Cu [Fm-3m], cleavage through a sheet of Ge on Cu sites in the (100) plane, 3.92 Ge per nm² or 1 per 4 primitive cells of the plane, neutral cell, cut between atomic planes 1.79 Å apart / PBEsol on rescaled r²SCAN geometries (remark: not checked against measurements) / W_sep(with Ge) − W_sep(pure) per Ge atom for rigid cleavage -0.65 eV / maximum traction under rigid separation (estimated at the r2SCAN peak-traction opening) 22.3 GPa / relative change in maximum cleavage stress with respect to the pristine crystal, estimated at the separation where the r²SCAN traction peaks -10.6 %
MoSi2 [I4/mmm], cleavage through a sheet of Ge on Si sites in the (001) plane, C11b structure, 2.44 Ge per nm² or 1 per 4 primitive cells of the plane, neutral cell, cut between atomic planes 1.33 Å apart, with Si outermost on both sides / RPBE on rescaled r²SCAN geometries (remark: not checked against measurements) / W_sep(with Ge) − W_sep(pure) per Ge atom for rigid cleavage -0.80 eV / maximum traction under rigid separation (estimated at the r2SCAN peak-traction opening) 30.3 GPa / relative change in maximum cleavage stress with respect to the pristine crystal, estimated at the separation where the r²SCAN traction peaks -5.9 %